Within PBEsol+DMFT, Rh$_2$CaGeP (I4mm, tetragonal) is found to have a largest lasting moment of a d shell in the paramagnet of 0.062 μB, a largest instantaneous moment of a d shell of 1.166 μB and a mass enhancement of the quasiparticles of 1.075. Within hybrid DFT (HSE06), YPt2Cu3 (Imm2) is found to have a volume of 16.0 Å³ per atom. Y$_2$La$_2$O (P4/mmm, tetragonal) was studied in optB88-vdW, where its energy of formation equals -1.28 eV per atom. LaTaPO (P4/nmm) was studied in DFT (LDA), where its volume equals 17.8 Å³ per atom. BaPbZnO2Br2 (Cm) was studied in r2SCAN+rVV10, where its hole mass (harmonic mean over directions) equals 1.559 m_e. LuBaO$_6$Br (P312, trigonal) (on the lattice of BaLuO6I) was studied in DFT (r2SCAN), where its static permittivity equals 13.1. CuAlGaS3Br (Cm) was studied in hybrid DFT (HSE06) (remark: doubtful: it includes the strain energy of another functional's geometry), where its energy of mixing from CuGa2S3Br and CuAl2S3Br in the Cm structure equals -2.274 meV/atom. ZrWGe$_2$ (P$\bar{6}$m2, hexagonal) (on the lattice of WTiGe2) was studied in DFT (r2SCAN), where its resistivity times mean free path, ρλ (along c) equals 24.79 10⁻¹⁶ Ω m². Within hybrid DFT (HSE06), Sn2Ge3S2Te3 (Cm) (+1% uniaxial strain along [100]) is found to have a mean transverse strain of -0.172 %. Within DFT (PBEsol), CrB-type yttrium monosilicide (+1.5% biaxial strain in the (100) plane) (remark: without LO-TO splitting) is found to have a top optical phonon of 330 cm⁻¹. PdMg$_2$O$_4$ (Cmmm, orthorhombic) was studied in PBEsol+DMFT, where its largest lasting moment of a d shell in the paramagnet equals 0.029 μB and its largest instantaneous moment of a d shell equals 1.096 μB. Within DFT (LDA), CdSnS2 (Amm2) is found to have an energy of formation of -0.45 eV per atom.